- TiMo3C2N2 in P-3m1, #164, (11-20) slab, 5.7 Å film: LDA average nearest-neighbor distance ⟨d_NN⟩ 2.016 angstrom, height difference between the highest and lowest nuclei in the film 4.056 angstrom, smallest interatomic separation 1.971 angstrom
- alpha-quartz SiO2 in P3121, B substituting for Si, 16.7% B: LDA total spin moment m_s of the cell 1 μ_B, maximum atom-resolved spin moment 0.140 μ_B